## ZnSc6Se2 (P-62m), in the Sc6ZnTe2 lattice
r2SCAN meta-GGA results
density of states within about 0.2 eV of the Fermi level: 1.252 states/eV per atom

## Ti4Mo3 (Cm)
DFT (PBEsol) results
density of states within about 0.2 eV of the Fermi level: 1.177 states/eV per atom

## Ga4V2Sc (I4/mmm)
r2SCAN meta-GGA results
density of states within about 0.2 eV of the Fermi level: 0.461 states/eV per atom
shear modulus (Hill average): 88.96 GPa
Young's modulus (Hill average): 217.8 GPa
elastic constant C11: 228.4 GPa
elastic constant C12: 113.9 GPa
elastic constant C13: 61.31 GPa

## Cr3HfC2N2 (R-3m)
DFT (PBEsol) results
remark: not the ground state
density of states within about 0.2 eV of the Fermi level: 0.847 states/eV per atom
shear modulus (Hill average): 101.3 GPa
Young's modulus (Hill average): 260.8 GPa
elastic constant C11: 375.5 GPa
elastic constant C12: 135.4 GPa
elastic constant C13: 110.9 GPa

## VWO2 (R-3m)
DFT (PBEsol) results
density of states within about 0.2 eV of the Fermi level: 0.630 states/eV per atom
mean Fermi velocity: 3.437 10⁵ m/s

## Ga2MoTi3 (Cmmm)
DFT-LDA results
density of states within about 0.2 eV of the Fermi level: 0.457 states/eV per atom

## Sn2Mn2Sm (I4/mmm)
r2SCAN meta-GGA results
density of states within about 0.2 eV of the Fermi level: 1.102 states/eV per atom
spin polarisation near the Fermi level: 68.61 %
largest spin moment on one atom: 5.429 μB

## TiZrHf2N4 (Pmmm)
r2SCAN+rVV10 results
density of states within about 0.2 eV of the Fermi level: 0.358 states/eV per atom

## NbW (Amm2), -1.6% uniaxial strain along [001]
optB88-vdW results
density of states within about 0.2 eV of the Fermi level: 0.614 states/eV per atom

## Ru3NbTa2 (P4/mmm), at a pressure of 5 GPa
r2SCAN meta-GGA results
density of states within about 0.2 eV of the Fermi level: 0.650 states/eV per atom

## RhZr3 (Pm-3n), in the Nb3Rh lattice
DFT-LDA results
density of states within about 0.2 eV of the Fermi level: 0.941 states/eV per atom

## D03 SnCu3
PBEsol+D3(BJ) results
density of states within about 0.2 eV of the Fermi level: 0.206 states/eV per atom
mean Fermi velocity: 12.74 10⁵ m/s

## InAl2B2BiSb4 (Imm2)
r2SCAN meta-GGA results
density of states within about 0.2 eV of the Fermi level: 0.067 states/eV per atom

## Al6CuAg3 (P3m1)
r2SCAN meta-GGA results
density of states within about 0.2 eV of the Fermi level: 0.257 states/eV per atom

## In8W (I4/mmm)
r2SCAN+SOC results
density of states within about 0.2 eV of the Fermi level: 0.595 states/eV per atom

## SnInAg (F-43m)
WC results
density of states within about 0.2 eV of the Fermi level: 0.369 states/eV per atom
mean Fermi velocity: 9.554 10⁵ m/s

## MoV2Si2 (P4/mbm)
r2SCAN meta-GGA results
density of states within about 0.2 eV of the Fermi level: 0.748 states/eV per atom
shear modulus (Hill average): 126.6 GPa
Young's modulus (Hill average): 317.2 GPa
elastic constant C11: 403.6 GPa
elastic constant C12: 164.1 GPa
elastic constant C13: 129.0 GPa

## AuMo4GeC2 (P-6m2)
HSE06 hybrid DFT results
density of states within about 0.2 eV of the Fermi level: 0.397 states/eV per atom

## TiHf2Ge (Cmcm)
WC results
density of states within about 0.2 eV of the Fermi level: 0.818 states/eV per atom

## Ga2CuAg2 (I4mm)
r2SCAN meta-GGA results
density of states within about 0.2 eV of the Fermi level: 0.291 states/eV per atom

## Ga4CuNi5 (P4/mmm)
N12 results
density of states within about 0.2 eV of the Fermi level: 0.454 states/eV per atom

## Ni3PtV2 (P4/mmm)
DFT-LDA results
density of states within about 0.2 eV of the Fermi level: 1.214 states/eV per atom

## Bi4CuAu4 (I-42m), at a pressure of 6 GPa
r2SCAN+D3(BJ)+SOC results
density of states within about 0.2 eV of the Fermi level: 0.410 states/eV per atom

## TiCo4Ir (F-43m)
vdW-DF-C09 results
density of states within about 0.2 eV of the Fermi level: 1.316 states/eV per atom
spin polarisation near the Fermi level: -59.22 %
largest spin moment on one atom: 1.416 μB

## IrBaGeO6 (P312)
vdW-DF-C09 results
density of states within about 0.2 eV of the Fermi level: 0.681 states/eV per atom
spin polarisation near the Fermi level: 33.26 %
largest spin moment on one atom: 0.732 μB

## PtZrGe2 (P4/nmm), at a pressure of 8 GPa
DFT (PBEsol) results
density of states within about 0.2 eV of the Fermi level: 0.432 states/eV per atom

## Co3Ru3WTi (P-4m2), under biaxial strain of +2% in the (100) plane, other dimensions fixed
DFT (PBEsol) results
density of states within about 0.2 eV of the Fermi level: 1.150 states/eV per atom
energy relative to the unstrained cell: 17.98 meV/atom
mean in-plane stress, positive in tension: 11.23 GPa

## InCoMn2N (P4/mmm), -2% (001) biaxial strain
DFT (PBEsol) results
density of states within about 0.2 eV of the Fermi level: 0.845 states/eV per atom
spin polarisation near the Fermi level: -20.08 %
largest spin moment on one atom: 1.522 μB
mean in-plane stress, positive in tension: -10.19 GPa

## NaCl-type ZnTe
r2SCAN meta-GGA results
density of states within about 0.2 eV of the Fermi level: 0.468 states/eV per atom
mean Fermi velocity: 6.089 10⁵ m/s

## NbGeO4 (Cmmm)
PBEsol+SOC results
density of states within about 0.2 eV of the Fermi level: 0.262 states/eV per atom

## AlSbSe4 (C2/m)
DFT (PBEsol) results
density of states within about 0.2 eV of the Fermi level: 0.414 states/eV per atom

## Au4HfScSi2 (Amm2), -1.6% (001) biaxial strain
r2SCAN+SOC results
density of states within about 0.2 eV of the Fermi level: 0.253 states/eV per atom